Task: estimate the WC result for the (11-20) surface of PbSnTe2 [R-3m] (4.5 Å film) (remark: doubtful: it includes the strain energy of another functional's geometry).
Answer: E_surf 0.3 J/m^2

Q: What does MACE-MPA-0+D3(BJ) (machine-learned potential) give for monoclinic BiSb3SeTe5 (010) [#8] (6.4 Å thin film)?
A: The E_surf is 0.6 J/m^2.